Computed values

[TASK] C substituting for Si near the interface of nitrided SiO₂ with 4H-SiC(11-20), 2.3 Å into 4H-SiC from interface 1, site bonded to 3 C + 1 N (remark: one site in one model; shallow levels aren't counted): stable charge state at the VBM of 4H-SiC = 0.00 e, thermodynamically stable charge state with the Fermi level at the 4H-SiC CBM = -1 e